transition-state theory on rev-vdW-DF2//r2SCAN+rVV10 gives the reaction [C4H9S]* + CoCp(CO)2 → C5H5* + [C4H9S]Co(CO)2 (CoCp(CO)2 = dicarbonyl(cyclopentadienyl)cobalt) at a full inhibitor layer of butanethiol (bound by BuSH → C4H9S* + ½ H2; 5.7 per nm²) on bare Ru(0001) (1.57 nm² cell, gas at 10 Pa) (remark: not checked against measurements; a higher saddle may lie on the way; an inhibitor lifts off the surface, over an unknown barrier; from a constrained structure, not a true saddle; includes a rearrangement of the surface; other bonds change too; the products lie above the transition state; the top may be a constrained point on the way into the layer; with estimated vibrations) a log10 of the net rate per site in s⁻¹, ignoring competing reactions (150 °C) of -29.7, a log10 of the net rate per site in s⁻¹, ignoring competing reactions (250 °C) of -24.4 and a log10 of the net rate per site in s⁻¹, ignoring competing reactions (350 °C) of -20.7.
PBE0-D3(BJ)//ωB97X-D3(BJ) predicts that the homogeneous gas-phase protolytic reaction between In(CH$_3$)$_3$ and HCOOH producing In(HCOO)(CH$_3$)$_2$ and CH$_4$ has a reaction enthalpy at 298 K of -156.6 kJ/mol.
RPBE//rev-vdW-DF2 predicts that the dissociation of adsorbed NiCl$_2$ into adsorbed NiCl and Cl on the Al/Ni-terminated NiAl(110) surface has an activation barrier from the adsorbed reactant of 0.37 eV and an energy of the transition state relative to the gas-phase reactant of -1.63 eV.
RPBE//rev-vdW-DF2 predicts that the elementary step *PF → *F + *P on Co(0001) (remark: not checked against measurements) has a reaction energy (each species adsorbed separately) of -0.01 eV.
HSE06 hybrid DFT gives an O vacancy near the interface of orthorhombic Hf$_{0.5}$Zr$_{0.5}$O$_2$(100) on amorphous SiO$_2$ (interface 1, depth 5.7 Å into a-SiO$_2$, 2 silicon neighbors) (remark: one site in one model; includes a wider rearrangement of the stack; not converged with the cell's size; this method missed its lab check) a transition level above valence band of orthorhombic Hf0.5Zr0.5O2 (+2/0) of 3.19 eV, a transition level below conduction band of orthorhombic Hf0.5Zr0.5O2 (+2/0) of 2.38 eV, a transition level above valence band of amorphous SiO2 (+2/0) of 3.62 eV and a transition level below conduction band of amorphous SiO2 (+2/0) of 3.85 eV.
harmonic transition-state theory on rev-vdW-DF2 gives the dissociation step MoO$_2$(HCl)N(ad) → MoO$_2$N(ad) + HCl(ad) on β-Mo$_2$N(001) with mixed Mo/N termination (remark: this method missed its lab check on barriers; only an estimate, as no saddle converged; further bonds break past the saddle) a log10 of the forward rate constant in s⁻¹ (200 °C) of 12.1, a log10 of the forward rate constant in s⁻¹ (300 °C) of 12.1, a log10 of the forward rate constant in s⁻¹ (400 °C) of 12.2 and a log10 of the backward rate constant in s⁻¹ (300 °C, per site at unit coverages) of 10.8.
transition-state theory on optB88-vdW//r2SCAN+rVV10 predicts that the reaction [C2H3O2]* + WCl5 → Cl* + [C2H3O2]WCl4* at a full inhibitor layer of acetic acid (bound by AcOH + OH* → C2H3O2* + H2O; 5.4 per nm²) on amorphous Al$_2$O$_3$ with 7.2×10¹⁴ OH/cm² (A = 1.11 nm², P = 10 Pa) (remark: not checked against measurements; from a constrained structure, not a true saddle; one patch of a glass that a learned potential made; the reference layer relaxed to a lower form; the slab has a lower form; with estimated vibrations) has a Arrhenius activation energy of the reaction from the adsorbed state (400 °C) of 2.27 eV, a log10 of the rate constant of the reaction from the adsorbed state in s⁻¹ (400 °C) of -3.8 and a log10 of the forward rate per site in s⁻¹, ignoring the reverse reaction (400 °C) of -8.7.
r2SCAN meta-GGA gives interstitial sulfur diffusion in Rh (Fm$\bar{3}$m, cubic) (highest saddle point along the three-dimensional migration path, S with 4 Rh in its first coordination shell) a shortest S-Rh distance of 2.03 Å, a distance of S from the nearest ideal Rh site of 1.55 Å and a length of S's hop of 1.64 Å.